{"formula": "Sc7Ag8LaBa16O32", "sg": "I4/mmm, No. 139", "xc": "hybrid DFT (HSE06)", "calculated bandgap [eV]": 3.14}
{"formula": "VFe3Al2", "sg": "P-3m1", "xc": "DFT (r2SCAN)", "remark": "the magnetic order is undecided", "total magnetic moment per atom [Bohr magnetons per atom]": 0.00}
{"formula": "Sr3Ge2O7", "sg": "P21/c, No. 14", "xc": "derived from HSE06, and from the study of self-trapping (r2SCAN+rVV10, with the carrier's self-interaction removed), with any spin-orbit correction", "calculated bandgap with any SOC correction, minus the depth of the hole polaron level [eV]": 3.25}
{"formula": "InAg2F6", "sg": "P42/mnm, No. 136", "xc": "hybrid DFT (HSE06)", "mass density [g cm⁻³]": 5.31, "energy relative to the most stable decomposition products [meV/atom]": 48}
{"formula": "AsTeS2 (010) surface", "sg": "P1, No. 1", "xc": "DFT (r2SCAN)", "surface energy γ [J/m2]": 0.04}
{"formula": "Ni4Pr3Ge4", "sg": "Immm, No. 71", "xc": "DFT (r2SCAN)", "remark": "4f moments left out", "total magnetic moment per atom [Bohr magnetons per atom]": 0.00}
{"formula": "CrSI", "sg": "Pmmn, No. 59", "xc": "r2SCAN+rVV10", "E_exfol [meV Å⁻²]": 15.6}
{"formula": "In31YSe32S16", "sg": "Cm, No. 8", "xc": "HSEsol", "volume per atom [Å³/atom]": 33.1}
{"formula": "HfAg2S3", "sg": "Cmce, No. 64", "xc": "DD-RSH-CAM with spin-orbit coupling", "calculated DD-RSH-CAM E_g(min. direct) − E_g(fundamental) [eV]": 0.33}
{"formula": "TaAl6Lu17O36", "sg": "P1, No. 1", "xc": "hybrid DFT (HSE06)", "calculated bandgap [eV]": 1.76}
{"formula": "CrMo24W7 (111) surface", "sg": "Fm-3m, No. 225", "case": "no spin", "xc": "DFT (r2SCAN)", "surface energy γ [J/m2]": 3.29}
{"formula": "Ag2MgSiTe4", "sg": "I-4", "xc": "the study of doping limits (r2SCAN, against HSE06's band edges)", "p-type Fermi-level pinning energy above the valence-band maximum [eV]": 0.22, "E_CBM − E_pin for n-type doping [eV]": 0.95, "doping limit (lesser of n-type and p-type) [eV]": 0.22}
{"formula": "Mg4Bi2O9", "sg": "P-3c1, No. 165", "case": "point defect Zr_Bi", "xc": "the study of a defect (r2SCAN, against HSE06's band edges, with one trapped carrier's self-interaction removed)", "ΔE_f of the defect at midgap under optimal growth conditions for its formation [eV]": 1.56}
{"formula": "Ga8Cu3Ni2", "sg": "R-3m, No. 166", "xc": "DFT (r2SCAN)", "volume per atom [Å³/atom]": 14.5}
{"formula": "Ho5Tl4", "sg": "P63/mcm", "case": "(10-11) surface", "xc": "DFT (PBEsol)", "vacuum work function [eV]": 3.57}
{"formula": "Ni2Er7Te2 (010) surface", "sg": "Imm2, No. 44", "case": "no spin", "xc": "r2SCAN+rVV10", "surface energy γ [J/m2]": 1.10}